Simulation summary

At the r2SCAN+rVV10 level, Ru substituting for Ir (next to 2 Fe, 8 Ir and 2 Pt) in FeIr6Pt (P4/mmm) (1 in 24) shows a density of states within about 0.4 eV of the Fermi level of 1.021 states/eV per atom, a spin polarisation near the Fermi level of 14.12 %, a net spin moment of the cell of 11.59 μB and a largest spin moment on one atom of 3.213 μB.
At the r2SCAN meta-GGA level, substitutional N on the O site (site 2 of 4) in KIO3 (R3, #146) (1 of 24 replaced) shows a net spin moment of the cell of 1 μB and a largest spin moment on one atom of 0.680 μB.
According to HSE12, the (1 1 0) surface plane of GaZnPdRh (P4mm, #99) (6.4 Å thick film) has a calculated band gap of 0.00 eV.
According to DFT (PBEsol), CoIr3 (P-6m2, #187) has a volume of 13.3 Å³/atom.
According to r2SCAN meta-GGA, neutral W on the Mo site (site 1 of 2) in Mo2WTaN4 (C2, #5) (24-atom simulation cell, with respect to the elemental phases) has a formation energy of 0.49 eV.
At the r2SCAN meta-GGA level, the (11-20) surface of Sr2MgZn (R3m) (7.1 Å film) shows a density of states within about 0.2 eV of the Fermi level of 0.894 states/eV per atom.
At the rev-vdW-DF2 level, Nb substituting for Hf (5-fold site) in Hf3S4Te2 (C2/m) (1 in 9) shows a substitution energy of 2.25 eV.
At the HSE06 hybrid DFT level, B5N4P (I-4m2, #119) shows a volume of 6.8 Å³/atom.
At the HSE06+D3 level, a sheet of InSbSe (Cm) (2 layers) (remark: doubtful) shows an ionization potential of 5.13 eV.
At the DFT (PBEsol) level, substitutional Co on the Sn site in orthorhombic SnCd2O4 (1 of 4 replaced) (remark: doubtful: two programs disagree under PBEsol) shows a substitution energy of 3.06 eV.
At the rVV10 level, the (100) surface of CaNiAsN (P4/nmm) (5.5 Å film) (remark: doubtful: it includes the strain energy of another functional's geometry) shows a surface energy of 1.21 J/m2.
At the vdW-DF-cx level, neutral Ca on the Pd site in InPdCa2 (P4/mmm, #123) (supercell size: 32 atoms) shows a density of states within about 0.4 eV of the Fermi level of 0.574 states/eV per atom.
According to r2SCAN meta-GGA, a neutral missing In atom (site 2 of 7) in In7NAs6 (R3m, #160) (42-atom simulation cell, with respect to the elemental phases) has a formation energy of 2.15 eV.
According to PET-OMat-S (machine-learned potential), Sc3HfC2Sb2 (P3m1) has a formation energy of -0.78 eV/atom.
According to DFT (PBEsol), the (0 0 1) surface plane of orthorhombic perovskite ZrCaO3 (11.1 Å thick film) has a calculated smallest direct gap of 3.918 eV.
According to DFT-LDA, the (1 1 0) surface plane of NiNb (P4/mmm, #123) (5.7 Å thick film) (remark: doubtful: it includes the strain energy of another functional's geometry) has a surface energy of 2.58 J/m2.
According to TASK, the (0 1 0) surface plane of InSrClBr2 (P21/m, #11) (14.1 Å thick film) has an electron affinity of 1.01 eV.
At the optB88-vdW+U level, substitutional Te on the Br site (site 2 of 2) in ZrFeBr6 (C2/m, #12) (1 of 24 replaced) (remark: doubtful: the run may have ended in a false, metastable or unconverged electronic or spin state) shows a largest spin moment on one atom of 3.662 μB.
According to rVV10, an isolated sheet of ReTe2 (P-1, #2) (2 layers thick) has a hole mass (harmonic mean over directions) of 1.239 m_e.
At the HISS level, W9Sn2Pt16 (C2/m) (middle pair) shows a density of states within about 0.4 eV of the Fermi level of 0.443 states/eV per atom.
According to DFT (PBEsol), a neutral Al-on-Ga antisite in Co3GaAl3 (R-3m) (28-atom cell) has a mean outward shift of the defect site's first shell of neighbours of 0.006 Å and a largest shift of a host atom of 0.016 Å.
At the r2SCAN meta-GGA level, Ba2SiS4 (Ama2) shows an electron effective mass of 0.89 m_e.
According to PET-OMAD-S (machine-learned potential), PdSr3Ba2 (Immm, #71) has a volume of 47.3 Å³/atom.
At the r2SCAN+D3(BJ) level, substitutional Ga on the Te site in alpha-TeO2 (P41212, #92) (1 of 8 replaced) shows a net spin moment of the cell of 0.984 μB and a largest spin moment on one atom of 0.104 μB.